Computed values

[ωB97M(2)//PBE0-D3(BJ)] the gas-phase reaction In(NEt2)3 + HF → InF(NEt2)2 + HNEt2 (remark: not checked against measurements): heat of reaction at 298 K (ΔH, negative if exothermic) = -66.6 kJ mol⁻¹
[PBE0-D3(BJ)/SMD//B3LYP-D4] Si–N bond-breaking reaction between H2F3⁻ and a cluster mimicking silicon nitride (Si(NH2)3-NHSiH3) under aqueous conditions, 3 additional explicit water molecules, 1 M etchant, associative mechanism (remark: this method missed its lab check; probably overstates the barrier, as another protonated group would leave first; ωB97M-V's Si-N barriers are far below those from measured etch rates): largest free energy barrier at 25 °C measured from the reactants or any preceding minimum = 37.3 kJ mol⁻¹, log10 k (Eyring, per bond, k in s⁻¹, 25 °C, 1 M etchant) = 6.3
[transition-state theory on ωB97M(2)//PBE0-D3(BJ)] gas-phase reaction PH2(OtBu) → PH + tBuOH (remark: not checked against measurements; the products need a change of spin): base-10 logarithm of the high-pressure limiting rate constant (in s⁻¹) at 200 °C = -15.2, base-10 logarithm of the high-pressure limiting rate constant (in s⁻¹) at 300 °C = -10.1, base-10 logarithm of the high-pressure limiting rate constant (in s⁻¹) at 400 °C = -6.5
[r2SCAN-D4//ωB97X-D3(BJ)] the gas-phase dissociative electron attachment e⁻ + CH2(SiCl3)2 → SiCl3CHSiCl3⁻ + H, parent molecule: bis(trichlorosilyl)methane (remark: not checked against measurements): reaction threshold energy from thermochemistry at 0 K = 0.75 eV